First-principles data

| formula | symmetry | system | experiment | method | remark | result |
|---|---|---|---|---|---|---|
| WTeO6 | R-3 | +3% biaxial strain in the (0001) plane | - | PBE | - | lattice constant a 5.326 Å; lattice constant c 13.07 Å; density 6.319 g/cm³; mean distance to the nearest neighbour 1.920 Å; shortest distance from W to its first shell of neighbours 1.919 Å; longest distance from W to its first shell of neighbours 1.919 Å |
| ZrPtS₂Se₂ | - | 2D form, +0.75% in-plane uniaxial strain perpendicular to the shortest lattice vector | - | PBE | doubtful | mean electron mass 0.49 electron masses |
| europium telluride (EuTe) | Fm-3m | - | bulk modulus 40 GPa (298 K) | PBEsol | - | bulk modulus 40 GPa |
| Mo2SeTe3 | P-6m2 | P3m1 order with 15% unlike pairs | - | LDA | - | volume 23 Å³ per atom |
| AsTaO₄ | Cmmm | at 4.5 GPa | - | HSE06@PBE | - | calculated band gap 1.7 eV |
| MnNi₄Co₅ | P3m1 | - | - | PBEsol | - | volume 10 Å³ per atom |
| ordered Mg₀.₅Zn₀.₅O | Cm | ordered Cm structure with 44% unlike-atom pairs | - | LDA | doubtful: it includes the strain energy of another functional's geometry | energy relative to the Cm order with 56% unlike pairs 1.660 meV/atom |
| TiSnS₄ | P-3m1 | under biaxial strain of +2.4% in the (0001) plane | - | MACE-MPA-0+D3(BJ) (machine-learned potential) | - | lowest optical phonon at the zone centre (negative if imaginary) 29.96 cm⁻¹ |